formula	symmetry	theory	remark	result
monoclinic Cd2Al2Te5	C2, #5	G0W0 with spin-orbit coupling	-	calculated Eg 2.44 eV
orthorhombic TiTaN3	Cmcm, #63	DFT-PBEsol	-	cell volume per atom 10.3 Å³/atom
monoclinic TaIr3PtAu (001) surface	C2/m, #12	DFT-r2SCAN	-	surface energy γ 1.08 J/m2
ScGeSe	P4/nmm	r2SCAN+rVV10	with most of the surface rearranged	elongation of the equilibrium morphology 1; flatness of the Wulff construction 1.59; Wulff area fraction of the main facet family 45 %; Wulff-shape surface energy Σγ_hkl A_hkl/ΣA_hkl 0.73 J/m2; 5 nm particle formation energy -1.090 eV atom⁻¹; Wadell sphericity of the Wulff polyhedron 0.90